First-principles data

Crystal, System, Theory, Remark, Bader charge of the reacting Cu atom at the transition state [e], Bader charge of the reacting Hf atom at the transition state [e], Bader charge of the reacting Cl atom at the transition state [e]
bare Cu(111) slab, "reaction HfCl4 → HfCl3* + Cl* at a full inhibitor layer of pyridine (bound by pyridine → C5H4N* + ½ H2; 4.7 per nm²), in-plane cell area 1.48 nm²", r²SCAN+rVV10, "the inhibitors move aside, over an unknown barrier", 0.12, 2.26, -0.65